Simulation summary

When tetragonal Sc2FeAl4Ga2 (space group I4/mmm) (fixed Sc2FeAl4Si2 cell) is calculated with vdW-DF-cx, the density of states N(E) averaged over approximately E_F ± 0.2 eV is 0.497 states/eV per atom.